BAs in #216, in tension along [210], other stresses relaxed by r²SCAN => transverse strain (perpendicular to the load and to [001], at 1% tensile strain) -0.1 %, transverse strain (perpendicular to the load and to [001], at 2.5% tensile strain) -0.2 %, transverse strain (perpendicular to the load and to [001], at 5% tensile strain) -0.3 %, transverse strain (perpendicular to the load and to [001], at 7.5% tensile strain) -0.4 %, transverse strain (perpendicular to the load and to [001], at 10% tensile strain) -0.4 %, transverse strain (perpendicular to the load and to [001], at 12.5% tensile strain) -0.4 %